First-principles data

With HSE06, we obtain for tetragonal Au2InY3 in P4/mmm (+2% biaxial strain in the (100) plane, other dimensions held) an electronic density of states near the Fermi level (within about 0.2 eV) of 0.461 states/eV per atom, a strain energy Es of 10.86 meV atom⁻¹ and an average in-plane stress (tensile positive) of 3.421 GPa.
Calculations on tetragonal CeCoGe3 in I4mm (+1% uniaxial strain along [100], other dimensions held) with r2SCAN yield an electronic density of states near the Fermi level (within about 0.2 eV) of 0.999 states/eV per atom, a strain energy Es of 1.097 meV atom⁻¹ and an applied uniaxial stress (σ > 0 for tension) of 1.891 GPa.
Calculations on tetragonal CoMnP2Sr in I-4m2 with WC yield an electronic density of states near the Fermi level (within about 0.2 eV) of 0.500 states/eV per atom.
Calculations on CdPt5P in P4/mmm with LDA yield an electronic density of states near the Fermi level (within about 0.2 eV) of 0.440 states/eV per atom.
Calculations on trigonal BGa3P3Sb in P3m1 with LDA yield an electronic density of states near the Fermi level (within about 0.2 eV) of 0.150 states/eV per atom.
Calculations on trigonal As2C2TaTi3 in P3m1 with HSE06 yield an electronic density of states near the Fermi level (within about 0.2 eV) of 0.367 states/eV per atom.
Calculations on RuCoAl in Cmcm with r²SCAN+rVV10 yield an electronic density of states near the Fermi level (within about 0.2 eV) of 0.626 states/eV per atom, a spin polarization near the Fermi level of -43.22 % and a largest on-site spin moment of 2.093 μ_B.
Calculations on tetragonal In2Ti3W in P4/mmm with r2SCAN yield an electronic density of states near the Fermi level (within about 0.2 eV) of 0.580 states/eV per atom, a Drude plasma energy ħω_p averaged over directions of 2.346 eV, an ab-plane unscreened plasma frequency of 2.712 eV, a ρ × λ (directional average) of 24.25 10⁻¹⁶ Ω m², an in-plane ρλ product of 20.95 10⁻¹⁶ Ω m² and a ρλ along the c-axis of 35.44 10⁻¹⁶ Ω m².
With LDA, we obtain for Ti5Ta in P-62m an electronic density of states near the Fermi level (within about 0.2 eV) of 1.570 states/eV per atom.
With HSE06, we obtain for tetragonal GeTaW in P4/nmm an electronic density of states near the Fermi level (within about 0.2 eV) of 0.537 states/eV per atom.
With PBEsol, we obtain for tetragonal CuHfRuSi2 in I-4m2 an electronic density of states near the Fermi level (within about 0.2 eV) of 0.650 states/eV per atom.
Calculations on cubic AlCu in Pm-3m (+2.4% biaxial strain in the (001) plane, other dimensions held) with PBEsol yield an electronic density of states near the Fermi level (within about 0.2 eV) of 0.346 states/eV per atom, an average Fermi velocity of 8.979 10⁵ m/s and an average in-plane stress (tensile positive) of 4.702 GPa.
With LDA (VWN), we obtain for rhombohedral N3TaV2 in R32 (on the lattice of TaW2N3) an electronic density of states near the Fermi level (within about 0.2 eV) of 0.105 states/eV per atom.
With PBEsol, we obtain for orthorhombic GePb in Pmm2 an electronic density of states near the Fermi level (within about 0.2 eV) of 0.179 states/eV per atom.
Calculations on Sc6SiGeC2 in Fm-3m (-0.8% biaxial strain in the (001) plane) with HSE06 yield an electronic density of states near the Fermi level (within about 0.2 eV) of 0.378 states/eV per atom, a strain energy Es of 2.070 meV atom⁻¹ and an average in-plane stress (tensile positive) of -2.472 GPa.
With HSE06, we obtain for trigonal CHf2N3Ta2 in P3m1 (on the lattice of Hf2Zr2CN3) an electronic density of states near the Fermi level (within about 0.2 eV) of 0.307 states/eV per atom.